Relaxed structures from a DFT study of these cases:
- MoCl5 adsorbed on a full inhibitor layer of butanoic acid (bound by nPrCOOH → C4H7O2* + ½ H2; 5.6 per nm²) on bare TiN(100)
- the reaction MoCl5 → MoCl4* + Cl* at a full inhibitor layer of butanoic acid (bound by nPrCOOH → C4H7O2* + ½ H2; 5.6 per nm²) on bare TiN(100)
- the reaction [C4H7O2]* + MoCl5 → Cl* + [C4H7O2]MoCl4* at a full inhibitor layer of butanoic acid (bound by nPrCOOH → C4H7O2* + ½ H2; 5.6 per nm²) on bare TiN(100)
- MoCl5 adsorbed on a full inhibitor layer of butanoic acid (bound by nPrCOOH → C4H7O2* + ½ H2; 5.6 per nm²), less one molecule per cell, on bare TiN(100)
- the reaction MoCl5 → MoCl5* (between the inhibitors) at a full inhibitor layer of butanoic acid (bound by nPrCOOH → C4H7O2* + ½ H2; 5.6 per nm²), less one molecule per cell, on bare TiN(100)
- the reaction MoCl5 → MoCl4* + Cl* at a full inhibitor layer of butanoic acid (bound by nPrCOOH → C4H7O2* + ½ H2; 5.6 per nm²), less one molecule per cell, on bare TiN(100)
- the reaction [C4H7O2]* + MoCl5 → Cl* + [C4H7O2]MoCl4* at a full inhibitor layer of butanoic acid (bound by nPrCOOH → C4H7O2* + ½ H2; 5.6 per nm²), less one molecule per cell, on bare TiN(100)

They can include metastable forms and reference structures, such as a clean host or a free molecule. Learned potentials proposed many of the starting structures, and made any amorphous part.

A slab (C40Cl5H70MoN80O20Ti80, net moment 1.8 μB), relaxed in r2SCAN+rVV10 with the first 80 atoms held:
296
Lattice="13.3585 0 0 0 13.3585 0 0 0 30" pbc="T T F"
N 0 0 6
N 6.679 0 6
Ti 4.676 0.668 6
Ti 11.355 0.668 6
N 2.672 1.336 6
N 9.351 1.336 6
Ti 0.668 2.004 6
Ti 7.347 2.004 6
N 5.343 2.672 6
N 12.023 2.672 6
Ti 3.34 3.34 6
Ti 10.019 3.34 6
N 1.336 4.008 6
N 8.015 4.008 6
Ti 6.011 4.676 6
Ti 12.691 4.676 6
N 4.008 5.343 6
N 10.687 5.343 6
Ti 2.004 6.011 6
Ti 8.683 6.011 6
N 0 6.679 6
N 6.679 6.679 6
Ti 4.676 7.347 6
Ti 11.355 7.347 6
N 2.672 8.015 6
N 9.351 8.015 6
Ti 0.668 8.683 6
Ti 7.347 8.683 6
N 5.343 9.351 6
N 12.023 9.351 6
Ti 3.34 10.019 6
Ti 10.019 10.019 6
N 1.336 10.687 6
N 8.015 10.687 6
Ti 6.011 11.355 6
Ti 12.691 11.355 6
N 4.008 12.023 6
N 10.687 12.023 6
Ti 2.004 12.691 6
Ti 8.683 12.691 6
Ti 0 0 8.112
Ti 6.679 0 8.112
N 4.676 0.668 8.112
N 11.355 0.668 8.112
Ti 2.672 1.336 8.112
Ti 9.351 1.336 8.112
N 0.668 2.004 8.112
N 7.347 2.004 8.112
Ti 5.343 2.672 8.112
Ti 12.023 2.672 8.112
N 3.34 3.34 8.112
N 10.019 3.34 8.112
Ti 1.336 4.008 8.112
Ti 8.015 4.008 8.112
N 6.011 4.676 8.112
N 12.691 4.676 8.112
Ti 4.008 5.343 8.112
Ti 10.687 5.343 8.112
N 2.004 6.011 8.112
N 8.683 6.011 8.112
Ti 0 6.679 8.112
Ti 6.679 6.679 8.112
N 4.676 7.347 8.112
N 11.355 7.347 8.112
Ti 2.672 8.015 8.112
Ti 9.351 8.015 8.112
N 0.668 8.683 8.112
N 7.347 8.683 8.112
Ti 5.343 9.351 8.112
Ti 12.023 9.351 8.112
N 3.34 10.019 8.112
N 10.019 10.019 8.112
Ti 1.336 10.687 8.112
Ti 8.015 10.687 8.112
N 6.011 11.355 8.112
N 12.691 11.355 8.112
Ti 4.008 12.023 8.112
Ti 10.687 12.023 8.112
N 2.004 12.691 8.112
N 8.683 12.691 8.112
Ti 4.676 0.662 10.226
Ti 11.354 0.674 10.222
Ti 0.671 2.009 10.225
Ti 7.338 1.993 10.223
Ti 3.343 3.34 10.22
Ti 10.016 3.339 10.216
Ti 6.011 4.67 10.238
Ti 12.698 4.687 10.22
Ti 2.003 6.016 10.221
Ti 8.682 6.006 10.227
Ti 4.688 7.335 10.227
Ti 11.35 7.35 10.223
N 2.676 8.015 10.244
Ti 0.665 8.688 10.215
Ti 7.347 8.678 10.229
Ti 3.343 10.02 10.206
Ti 10.019 10.019 10.233
N 1.335 10.693 10.248
Ti 6.009 11.347 10.224
Ti 12.686 11.358 10.222
Ti 1.996 12.703 10.216
Ti 8.689 12.69 10.225
N 13.355 0.006 10.259
N 2.673 1.339 10.261
N 9.347 1.336 10.257
N 5.343 2.668 10.261
N 12.026 2.678 10.254
N 1.338 4.012 10.254
N 8.01 4.001 10.258
N 4.009 5.342 10.264
N 10.689 5.343 10.256
N -0.001 6.688 10.261
N 6.683 6.673 10.268
N 9.349 8.014 10.262
N 5.344 9.344 10.262
N 12.021 9.353 10.257
N 8.016 10.685 10.255
N 4.003 12.023 10.253
N 10.688 12.024 10.263
N 6.68 13.348 10.264
N 3.341 3.342 12.243
N 10.018 3.338 12.24
N 3.339 10.023 12.226
N 4.685 0.625 12.281
N 11.342 0.707 12.285
N 7.318 1.975 12.289
N 12.721 4.703 12.277
N 8.699 5.974 12.288
N 1.991 6.052 12.283
N 4.694 7.315 12.295
N 11.334 7.337 12.284
Ti 2.67 8.025 12.347
N 0.695 8.705 12.285
N 7.333 8.698 12.296
N 5.975 11.329 12.29
N 12.704 11.338 12.285
N 1.986 12.726 12.274
N 8.708 12.704 12.294
Ti 0.001 0.022 12.387
Ti 2.667 1.349 12.393
Ti 9.341 1.345 12.375
N 0.672 2.015 12.351
Ti 5.345 2.656 12.384
Ti 12.023 2.677 12.364
Ti 1.332 4.03 12.37
Ti 8.007 3.991 12.379
N 6.009 4.661 12.371
Ti 4.009 5.336 12.388
Ti 10.689 5.331 12.37
Ti 0.006 6.713 12.389
Ti 6.692 6.668 12.395
Ti 9.35 8.015 12.384
Ti 5.332 9.345 12.385
Ti 12.024 9.357 12.377
N 10.02 10.02 12.358
Ti 1.333 10.691 12.356
Ti 8.025 10.677 12.363
Ti 3.991 12.014 12.371
Ti 10.696 12.037 12.387
Ti 6.677 13.323 12.394
O 2.968 8.163 14.312
O 1.626 10.881 14.332
O 7.834 10.939 14.333
O 3.048 1.461 14.358
O 9.175 1.673 14.372
O 5.088 2.38 14.382
O 11.934 3.024 14.357
O 8.182 3.683 14.373
O 1.616 4.216 14.35
O 10.926 5.027 14.365
O 3.65 5.157 14.395
O 7.09 6.765 14.413
O 13.181 7.049 14.416
O 9.09 7.779 14.364
O 12.17 9.049 14.361
O 4.995 9.119 14.415
O 3.634 11.872 14.372
O 11.044 12.232 14.364
O 6.788 12.92 14.401
O 13.049 13.228 14.368
C 4.144 1.747 14.943
C 11.603 4.104 14.925
C 4.033 8.475 14.931
C 2.59 11.43 14.946
C 8.712 2.693 14.964
C 2.634 4.661 14.967
C 8.173 7.127 14.956
C 12.583 8.018 14.976
C 7.228 11.862 14.951
C 12.064 12.689 14.962
H 12.97 4.985 16.148
H 4.774 7.043 16.162
H 4.085 0.193 16.284
C 4.291 1.264 16.347
C 12.088 4.355 16.314
H 9.308 6.022 16.276
C 4.138 7.923 16.315
H 6.406 1.058 16.387
C 8.472 6.728 16.373
C 12.249 7.939 16.44
H 10.965 10.781 16.388
C 2.467 11.566 16.43
C 6.996 11.65 16.415
C 8.829 2.777 16.459
C 2.601 4.567 16.465
H 11.375 7.274 16.48
H 7.382 9.551 16.539
H 5.91 11.526 16.531
C 12.129 12.562 16.454
H 4.598 3.836 16.626
H 6.946 5.245 16.588
H 3.151 7.545 16.588
H 1.977 12.531 16.627
H 10.111 1.084 16.693
H 13.317 2.629 16.699
H 9.576 3.556 16.662
H 2.015 3.68 16.722
H 0.68 10.396 16.671
H 8.797 10.531 16.735
H 13.125 12.187 16.699
H 7.889 3.182 16.841
H 11.364 4.993 16.829
H 2.011 5.423 16.818
H 11.901 8.922 16.759
H 2.152 9.486 16.794
H 12.116 0.212 16.885
H 3.458 1.655 16.941
H 8.884 7.603 16.887
H 3.465 11.66 16.866
H 10.076 12.181 16.917
H 7.234 12.573 16.947
H 8.428 0.746 16.963
C 5.628 1.478 17.029
H 4.447 5.506 17.044
H 0.325 6.453 17.031
C 7.744 10.468 17.009
C 11.037 11.671 17.021
H 11.641 2.427 17.136
H 5.851 2.543 17.116
C 12.465 3.144 17.15
C 1.691 10.432 17.086
C 9.207 1.484 17.156
C 3.957 4.542 17.151
C 7.337 6.095 17.154
H 6.518 6.812 17.235
H 5.789 8.908 17.262
C 13.324 7.418 17.384
H 0.823 8.09 17.365
C 4.721 8.783 17.426
H 4.286 9.784 17.401
C 5.628 0.842 18.413
H 5.343 13.147 18.371
H 8.618 4.974 18.508
C 7.781 5.676 18.549
C 7.592 10.426 18.522
C 11.274 11.281 18.47
C 12.772 3.549 18.584
H 0.292 4.199 18.636
C 3.826 4.185 18.621
C 1.659 10.569 18.599
H 12.238 10.782 18.591
Cl 1.715 0.933 18.725
C 9.401 1.667 18.654
H 3.318 3.229 18.758
H 11.941 6.606 18.844
C 12.792 7.292 18.804
C 4.465 8.148 18.788
H 6.541 10.43 18.823
H 10.498 10.602 18.826
H 6.609 0.903 18.889
H 10.246 2.322 18.873
H 4.915 7.154 18.857
H 1.17 11.498 18.897
H 11.933 4.093 19.026
H 3.393 8.036 18.968
H 8.058 9.536 18.952
H 2.669 10.6 19.014
H 8.06 11.299 18.983
H 9.591 0.712 19.149
H 4.904 1.33 19.067
H 8.515 2.109 19.117
H 4.802 4.122 19.108
H 6.971 5.193 19.098
H 8.106 6.54 19.134
H 1.131 9.736 19.067
H 11.289 12.153 19.124
H 12.982 2.678 19.201
H 3.24 4.937 19.157
H 12.454 8.259 19.185
H 0.195 6.911 19.486
H 4.873 8.757 19.596
Cl 3.459 12.681 20.997
Cl 12.904 13.352 20.977
Mo 1.682 0.723 21.18
Cl 2.011 2.95 21.34
Cl 1.628 0.469 23.48

A slab (C40Cl5H70MoN80O20Ti80, net moment 1.9 μB), relaxed in r2SCAN+rVV10 with the first 80 atoms held:
296
Lattice="13.3585 0 0 0 13.3585 0 0 0 30" pbc="T T F"
N 0 0 6
N 6.679 0 6
Ti 4.676 0.668 6
Ti 11.355 0.668 6
N 2.672 1.336 6
N 9.351 1.336 6
Ti 0.668 2.004 6
Ti 7.347 2.004 6
N 5.343 2.672 6
N 12.023 2.672 6
Ti 3.34 3.34 6
Ti 10.019 3.34 6
N 1.336 4.008 6
N 8.015 4.008 6
Ti 6.011 4.676 6
Ti 12.691 4.676 6
N 4.008 5.343 6
N 10.687 5.343 6
Ti 2.004 6.011 6
Ti 8.683 6.011 6
N 0 6.679 6
N 6.679 6.679 6
Ti 4.676 7.347 6
Ti 11.355 7.347 6
N 2.672 8.015 6
N 9.351 8.015 6
Ti 0.668 8.683 6
Ti 7.347 8.683 6
N 5.343 9.351 6
N 12.023 9.351 6
Ti 3.34 10.019 6
Ti 10.019 10.019 6
N 1.336 10.687 6
N 8.015 10.687 6
Ti 6.011 11.355 6
Ti 12.691 11.355 6
N 4.008 12.023 6
N 10.687 12.023 6
Ti 2.004 12.691 6
Ti 8.683 12.691 6
Ti 0 0 8.112
Ti 6.679 0 8.112
N 4.676 0.668 8.112
N 11.355 0.668 8.112
Ti 2.672 1.336 8.112
Ti 9.351 1.336 8.112
N 0.668 2.004 8.112
N 7.347 2.004 8.112
Ti 5.343 2.672 8.112
Ti 12.023 2.672 8.112
N 3.34 3.34 8.112
N 10.019 3.34 8.112
Ti 1.336 4.008 8.112
Ti 8.015 4.008 8.112
N 6.011 4.676 8.112
N 12.691 4.676 8.112
Ti 4.008 5.343 8.112
Ti 10.687 5.343 8.112
N 2.004 6.011 8.112
N 8.683 6.011 8.112
Ti 0 6.679 8.112
Ti 6.679 6.679 8.112
N 4.676 7.347 8.112
N 11.355 7.347 8.112
Ti 2.672 8.015 8.112
Ti 9.351 8.015 8.112
N 0.668 8.683 8.112
N 7.347 8.683 8.112
Ti 5.343 9.351 8.112
Ti 12.023 9.351 8.112
N 3.34 10.019 8.112
N 10.019 10.019 8.112
Ti 1.336 10.687 8.112
Ti 8.015 10.687 8.112
N 6.011 11.355 8.112
N 12.691 11.355 8.112
Ti 4.008 12.023 8.112
Ti 10.687 12.023 8.112
N 2.004 12.691 8.112
N 8.683 12.691 8.112
Ti 4.672 0.663 10.214
Ti 11.355 0.671 10.22
N 9.349 1.335 10.25
Ti 0.669 2.008 10.224
Ti 7.341 1.998 10.213
Ti 3.339 3.344 10.214
Ti 10.017 3.341 10.215
Ti 6.01 4.673 10.235
Ti 12.697 4.688 10.219
Ti 2.005 6.018 10.23
Ti 8.682 6.005 10.23
Ti 4.684 7.336 10.228
Ti 11.348 7.352 10.227
Ti 0.671 8.686 10.221
Ti 7.35 8.683 10.234
Ti 3.342 10.016 10.209
Ti 10.014 10.021 10.24
Ti 6.013 11.346 10.221
Ti 12.686 11.355 10.224
N 4.005 12.021 10.249
Ti 1.995 12.699 10.213
Ti 8.691 12.684 10.222
N 6.68 13.351 10.249
N 13.355 0.005 10.256
N 2.67 1.339 10.255
N 5.341 2.67 10.252
N 12.025 2.677 10.252
N 1.336 4.012 10.253
N 8.011 4.003 10.26
N 4.008 5.343 10.266
N 10.688 5.344 10.256
N 0 6.688 10.264
N 6.683 6.675 10.265
N 2.676 8.015 10.256
N 9.348 8.016 10.267
N 5.345 9.344 10.259
N 12.021 9.353 10.258
N 1.336 10.691 10.252
N 8.016 10.686 10.27
N 10.689 12.023 10.265
N 3.335 3.34 12.237
N 10.019 3.337 12.243
N 3.343 10.02 12.235
N 4.681 0.629 12.265
N 11.344 0.704 12.285
N 7.317 1.98 12.279
N 12.72 4.701 12.274
N 1.993 6.05 12.3
N 8.698 5.971 12.29
N 4.696 7.314 12.296
N 11.33 7.335 12.282
N 0.7 8.704 12.297
N 7.335 8.705 12.304
N 5.979 11.336 12.288
N 12.707 11.334 12.288
N 1.988 12.725 12.271
N 8.709 12.704 12.293
Ti 13.357 0.02 12.381
Ti 2.663 1.34 12.381
Ti 9.348 1.338 12.36
N 0.671 2.013 12.354
Ti 5.337 2.662 12.365
Ti 12.024 2.679 12.36
Ti 1.335 4.017 12.369
Ti 8.01 3.98 12.386
N 6.008 4.66 12.372
Ti 4.005 5.33 12.398
Ti 10.687 5.33 12.37
Ti 0.009 6.71 12.392
Ti 6.685 6.662 12.384
Ti 2.683 8.027 12.376
Ti 9.342 8.019 12.39
Ti 5.341 9.347 12.376
Ti 12.028 9.36 12.373
N 10.013 10.024 12.37
Ti 1.34 10.693 12.366
Ti 8.015 10.699 12.404
Ti 3.999 12.018 12.366
Ti 10.695 12.031 12.395
Ti 6.673 13.348 12.358
O 9.191 1.627 14.348
O 5.028 2.422 14.319
O 1.665 10.886 14.336
O 6.759 13.043 14.343
O 3.023 1.433 14.357
O 11.941 3.025 14.354
O 8.195 3.633 14.395
O 1.606 4.217 14.351
O 10.918 5.02 14.367
O 3.628 5.179 14.42
O 7.058 6.754 14.386
O 13.118 7.026 14.415
O 9.065 7.756 14.38
O 3.038 8.147 14.371
O 12.121 9.031 14.351
O 5.049 9.135 14.395
O 7.771 11.042 14.403
O 3.679 11.867 14.351
O 11.049 12.212 14.37
O 13.051 13.213 14.357
C 4.094 1.812 14.924
C 11.58 4.089 14.931
C 12.415 7.947 14.94
C 2.662 11.382 14.944
C 8.721 2.629 14.966
C 2.545 4.811 14.968
C 8.134 7.107 14.952
C 4.109 8.502 14.959
C 7.155 12.002 14.955
C 12.076 12.67 14.962
H 11.257 6.799 16.207
H 12.742 5.087 16.312
H 4.523 6.998 16.282
C 11.824 7.727 16.3
C 4.284 1.52 16.374
H 6.388 1.768 16.383
C 11.979 4.3 16.358
H 7.127 4.967 16.361
C 2.281 5.166 16.402
H 2.104 6.249 16.368
H 9.318 6.159 16.371
C 8.365 6.702 16.378
C 4.261 8.06 16.385
H 5.898 11.265 16.408
C 2.644 11.387 16.433
C 6.794 11.895 16.402
H 4.333 0.427 16.46
C 8.857 2.653 16.464
H 11.111 8.53 16.491
H 1.833 9.401 16.531
C 12.138 12.569 16.452
H 9.722 0.696 16.554
H 12.119 10.437 16.588
H 10.536 11.145 16.565
H 0.082 2.747 16.674
H 5.516 3.24 16.691
H 9.741 3.267 16.67
H 1.343 4.694 16.693
H 6.269 8.714 16.769
H 0.673 10.661 16.804
H 3.67 11.263 16.791
H 2.357 12.399 16.757
H 13.17 12.715 16.777
H 6.477 12.879 16.752
H 11.585 0.067 16.856
H 3.37 1.783 16.916
C 5.536 2.174 16.933
H 8.015 3.207 16.878
H 11.135 4.762 16.883
H 3.276 8.072 16.855
H 11.801 2.256 16.982
C 7.276 5.845 16.993
H 6.334 6.39 16.965
H 8.553 7.611 16.964
H 8.075 10.274 17.001
C 1.695 10.361 17.038
C 11.537 11.272 16.982
H 8.057 0.767 17.059
C 9.01 1.293 17.128
C 12.498 3.089 17.112
H 4.332 5.174 17.09
H 0.221 6.861 17.21
C 5.286 8.774 17.246
H 8.788 11.862 17.178
H 5.034 9.835 17.296
C 7.86 11.302 17.312
C 3.348 4.856 17.446
C 12.82 7.61 17.45
H 3.4 3.776 17.596
H 13.344 8.559 17.56
C 5.706 1.973 18.427
C 7.611 5.454 18.425
Cl 1.522 0.669 18.472
H 8.538 4.873 18.475
C 1.872 10.225 18.541
C 11.515 11.24 18.501
C 9.433 1.395 18.587
C 12.668 3.412 18.589
H 5.793 0.917 18.686
H 10.452 1.775 18.686
H 0.027 4.225 18.734
H 11.633 6.279 18.691
H 2.911 6.605 18.661
H 5.452 7.141 18.684
C 5.325 8.224 18.668
H 6.599 2.483 18.793
C 3.003 5.522 18.771
C 12.126 7.251 18.757
H 2.907 9.991 18.8
C 7.44 11.364 18.774
H 6.817 4.851 18.871
H 11.104 10.3 18.874
H 6.487 10.858 18.942
H 12.516 11.364 18.919
H 10.902 12.052 18.902
H 4.849 2.364 18.982
H 11.721 3.735 19.033
H 11.366 7.993 19.012
H 1.236 9.44 18.956
H 1.621 11.159 19.042
H 9.396 0.421 19.076
H 8.774 2.063 19.147
H 13.036 2.549 19.142
H 7.749 6.337 19.054
H 7.31 12.399 19.099
H 2.056 5.141 19.157
H 4.397 8.446 19.198
H 6.142 8.665 19.24
H 8.187 10.904 19.423
H 3.762 5.321 19.529
H 12.837 7.206 19.583
Cl 4.098 12.518 19.902
Mo 2.401 0.424 20.758
Cl 2.554 2.687 20.821
Cl 0.445 12.793 21.31
Cl 3.256 0.212 22.903

A slab (C40H70N80O20Ti80), relaxed in r2SCAN+rVV10 with the first 80 atoms held:
290
Lattice="13.3585 0 0 0 13.3585 0 0 0 27.5" pbc="T T F"
N 0 0 6
N 6.679 0 6
Ti 4.676 0.668 6
Ti 11.355 0.668 6
N 2.672 1.336 6
N 9.351 1.336 6
Ti 0.668 2.004 6
Ti 7.347 2.004 6
N 5.343 2.672 6
N 12.023 2.672 6
Ti 3.34 3.34 6
Ti 10.019 3.34 6
N 1.336 4.008 6
N 8.015 4.008 6
Ti 6.011 4.676 6
Ti 12.691 4.676 6
N 4.008 5.343 6
N 10.687 5.343 6
Ti 2.004 6.011 6
Ti 8.683 6.011 6
N 0 6.679 6
N 6.679 6.679 6
Ti 4.676 7.347 6
Ti 11.355 7.347 6
N 2.672 8.015 6
N 9.351 8.015 6
Ti 0.668 8.683 6
Ti 7.347 8.683 6
N 5.343 9.351 6
N 12.023 9.351 6
Ti 3.34 10.019 6
Ti 10.019 10.019 6
N 1.336 10.687 6
N 8.015 10.687 6
Ti 6.011 11.355 6
Ti 12.691 11.355 6
N 4.008 12.023 6
N 10.687 12.023 6
Ti 2.004 12.691 6
Ti 8.683 12.691 6
Ti 0 0 8.112
Ti 6.679 0 8.112
N 4.676 0.668 8.112
N 11.355 0.668 8.112
Ti 2.672 1.336 8.112
Ti 9.351 1.336 8.112
N 0.668 2.004 8.112
N 7.347 2.004 8.112
Ti 5.343 2.672 8.112
Ti 12.023 2.672 8.112
N 3.34 3.34 8.112
N 10.019 3.34 8.112
Ti 1.336 4.008 8.112
Ti 8.015 4.008 8.112
N 6.011 4.676 8.112
N 12.691 4.676 8.112
Ti 4.008 5.343 8.112
Ti 10.687 5.343 8.112
N 2.004 6.011 8.112
N 8.683 6.011 8.112
Ti 0 6.679 8.112
Ti 6.679 6.679 8.112
N 4.676 7.347 8.112
N 11.355 7.347 8.112
Ti 2.672 8.015 8.112
Ti 9.351 8.015 8.112
N 0.668 8.683 8.112
N 7.347 8.683 8.112
Ti 5.343 9.351 8.112
Ti 12.023 9.351 8.112
N 3.34 10.019 8.112
N 10.019 10.019 8.112
Ti 1.336 10.687 8.112
Ti 8.015 10.687 8.112
N 6.011 11.355 8.112
N 12.691 11.355 8.112
Ti 4.008 12.023 8.112
Ti 10.687 12.023 8.112
N 2.004 12.691 8.112
N 8.683 12.691 8.112
Ti 4.673 0.664 10.218
Ti 11.355 0.669 10.221
N 9.349 1.335 10.248
Ti 0.67 2.008 10.228
Ti 7.341 1.997 10.215
N 12.026 2.677 10.246
Ti 3.34 3.343 10.214
Ti 10.017 3.341 10.215
Ti 6.01 4.672 10.238
Ti 12.697 4.688 10.221
Ti 2.005 6.018 10.229
Ti 8.683 6.006 10.233
Ti 4.686 7.338 10.229
Ti 11.348 7.351 10.231
Ti 0.669 8.689 10.226
Ti 7.351 8.683 10.235
Ti 3.34 10.017 10.211
Ti 10.016 10.019 10.245
Ti 6.013 11.345 10.223
Ti 12.687 11.353 10.23
N 4.004 12.022 10.245
Ti 1.993 12.697 10.218
Ti 8.691 12.685 10.224
N 6.68 13.351 10.248
N 13.354 0.004 10.256
N 2.67 1.338 10.252
N 5.341 2.67 10.251
N 1.337 4.012 10.25
N 8.011 4.003 10.257
N 4.009 5.343 10.261
N 10.689 5.344 10.258
N 0 6.689 10.262
N 6.684 6.675 10.264
N 2.676 8.015 10.252
N 9.348 8.015 10.267
N 5.345 9.345 10.258
N 12.02 9.352 10.261
N 1.335 10.691 10.256
N 8.017 10.686 10.266
N 10.69 12.022 10.262
N 3.337 3.339 12.24
N 10.018 3.339 12.245
N 3.341 10.021 12.241
N 4.681 0.633 12.274
N 11.344 0.702 12.288
N 7.318 1.982 12.282
Ti 12.026 2.676 12.342
N 12.718 4.698 12.277
N 1.994 6.047 12.3
N 8.698 5.973 12.295
N 4.694 7.316 12.298
N 11.332 7.333 12.289
N 0.697 8.704 12.306
N 7.335 8.703 12.308
N 5.981 11.337 12.293
N 12.706 11.336 12.3
Ti 4 12.018 12.345
N 1.989 12.721 12.281
N 8.706 12.704 12.295
Ti 13.354 0.02 12.371
Ti 2.663 1.342 12.363
Ti 9.347 1.34 12.35
N 0.671 2.012 12.357
Ti 5.337 2.66 12.357
Ti 1.336 4.018 12.356
Ti 8.006 3.982 12.371
N 6.008 4.661 12.374
Ti 4.008 5.331 12.377
Ti 10.69 5.327 12.367
Ti 0.011 6.709 12.38
Ti 6.687 6.662 12.379
Ti 2.681 8.025 12.359
Ti 9.34 8.019 12.386
Ti 5.339 9.346 12.367
Ti 12.028 9.354 12.374
N 10.015 10.022 12.375
Ti 1.344 10.695 12.365
Ti 8.016 10.699 12.389
Ti 10.697 12.033 12.381
Ti 6.673 13.345 12.351
O 11.935 3.001 14.345
O 3.017 1.45 14.369
O 9.181 1.639 14.359
O 5.044 2.419 14.36
O 8.181 3.649 14.401
O 1.609 4.219 14.365
O 10.94 5.012 14.41
O 3.641 5.178 14.418
O 7.057 6.756 14.402
O 13.134 7.01 14.425
O 9.072 7.752 14.399
O 3.011 8.139 14.375
O 12.111 9.008 14.377
O 5.028 9.134 14.409
O 1.67 10.903 14.393
O 7.786 11.035 14.408
O 3.688 11.895 14.363
O 11.04 12.223 14.386
O 6.762 13.038 14.363
O 13.055 13.215 14.389
C 4.097 1.806 14.926
C 11.601 4.065 14.933
C 8.706 2.643 14.96
C 2.563 4.802 14.96
C 8.138 7.101 14.957
C 12.441 7.931 14.954
C 4.081 8.498 14.953
C 2.651 11.468 14.953
C 7.173 11.995 14.954
C 12.074 12.667 14.967
H 12.81 5.022 16.323
H 9.3 6.078 16.345
H 11.38 6.761 16.303
H 4.596 7.016 16.274
H 4.323 0.338 16.369
C 4.27 1.431 16.37
H 0.161 2.65 16.37
C 12.064 4.22 16.358
H 7.05 5.007 16.363
C 2.342 5.13 16.412
H 2.179 6.213 16.417
C 8.379 6.671 16.382
C 11.92 7.708 16.351
C 4.233 8.045 16.379
H 10.626 10.994 16.446
H 5.935 11.261 16.438
C 2.596 11.68 16.443
C 6.838 11.879 16.413
H 9.824 0.791 16.527
H 6.374 1.601 16.495
C 8.827 2.674 16.464
H 12.241 10.38 16.488
C 12.13 12.511 16.466
H 11.193 8.488 16.578
H 2.133 12.665 16.585
H 9.659 3.353 16.679
H 1.41 4.661 16.725
H 11.927 2.141 16.85
H 3.239 7.964 16.821
H 6.168 8.845 16.842
H 3.622 11.77 16.809
H 13.156 12.686 16.796
H 6.551 12.864 16.78
H 3.347 1.68 16.905
H 5.549 3.086 16.862
H 7.942 3.163 16.871
H 2.182 9.633 16.915
H 0.783 10.659 16.937
C 11.599 11.155 16.91
H 11.52 13.307 16.906
H 8.17 0.723 17.047
C 5.51 2.007 17.023
C 12.65 2.953 16.961
H 11.241 4.615 16.964
H 4.413 5.144 17.007
C 7.254 5.867 17.004
H 6.344 6.466 16.994
H 8.623 7.563 16.972
H 8.096 10.229 16.973
C 9.077 1.325 17.116
H 0.433 6.959 17.091
H 8.86 11.794 17.11
C 1.834 10.621 17.219
C 5.161 8.849 17.27
H 4.833 9.892 17.275
C 7.921 11.262 17.284
H 3.547 3.69 17.439
C 3.456 4.775 17.385
C 13 7.631 17.428
H 0.103 8.615 17.547
C 13.018 3.132 18.427
C 7.571 5.438 18.429
C 11.51 11.022 18.421
C 5.573 1.686 18.508
H 8.49 4.846 18.473
C 9.505 1.448 18.57
H 0.399 3.926 18.557
H 5.536 0.607 18.686
H 10.461 1.969 18.657
H 12.026 6.151 18.679
H 5.407 7.261 18.737
C 5.168 8.325 18.701
H 11.098 10.051 18.707
C 1.996 10.799 18.722
H 0.076 2.215 18.849
C 3.174 5.322 18.778
H 3.02 6.402 18.754
C 12.448 7.155 18.764
C 7.557 11.345 18.76
H 10.861 11.793 18.846
H 6.766 4.83 18.851
H 12.49 11.12 18.894
H 9.619 0.467 19.036
H 4.728 2.131 19.042
H 6.489 2.067 18.964
H 12.147 3.41 19.027
H 3.048 10.731 19.013
H 6.577 10.903 18.951
H 1.631 11.778 19.047
H 7.711 6.304 19.082
H 11.655 7.815 19.122
H 7.513 12.387 19.089
H 8.772 2.007 19.157
H 2.273 4.871 19.2
H 4.187 8.453 19.166
H 5.899 8.848 19.318
H 1.448 10.036 19.278
H 8.289 10.829 19.385
H 3.999 5.118 19.464
H 13.227 7.125 19.529
